## Pd₂Ir₅W (space group Fmmm)
PBEsol results
mean atomic volume: 14 A^3/atom

## AlGaPd₂In₄ (space group P6̄m2)
PET-OMat-S (machine-learned potential) results
C11: 74.39 GPa
C12: 84.26 GPa
C13: 47.16 GPa
C33: 70.07 GPa
C44: -0.82 GPa

## BiGaNb₆ (space group Pm3̄)
PET-MAD-S 1.6 (machine-learned potential) results
lowest q = 0 optical phonon frequency ν_opt (minus sign if imaginary): 92.39 cm-1

## MgAuAg (space group I4mm)
HISS results
density of states within about 0.2 eV of the Fermi energy: 0.252 states/eV per atom
mean magnitude of the group velocity on the Fermi surface: 13.98 10⁵ m/s

## Hf3Ta3In2 (space group I4mm)
r²SCAN results
bulk modulus: 133 GPa

## La₂Na₂SbCl₅ (space group I4/mmm)
HSE06+D3(BJ) results
calculated direct gap Eg,dir: 0.474 eV

## MnCoZn2 (space group I4/mmm), at 3 GPa
PBEsol results
mean atomic volume: 12 A^3/atom

## Pb₆Sn₂Se₆TeS (space group Imm2)
BLYP results
remark: doubtful: it includes the strain energy of another functional's geometry
heat of formation: -0.5 eV/atom

## VTaNb₃N₅ (space group Cm), -1% (001) biaxial strain
PET-OMAD-S (machine-learned potential) results
mean atomic volume: 10 A^3/atom

## orthorhombic perovskite NbKO₃, [001]–[100] shear strain: +4.5%
r²SCAN results
remark: doubtful
hole effective mass (harmonic mean over directions): 1.599 mₑ

## C₇H₈S (space group P2₁), pressure: 2 GPa
HSE06+D3 results
calculated direct gap Eg,dir: 4.612 eV

## RhCs₃Cl₆ (space group R3̄)
PET-MAD-S 1.6 (machine-learned potential) results
C44: 6.60 GPa
ν_VRH: 0.390
vL (polycrystal): 2.514 km/s
transverse wave speed cT in a polycrystalline solid: 1.067 km/s
θD from the mean sound velocity: 110.8 K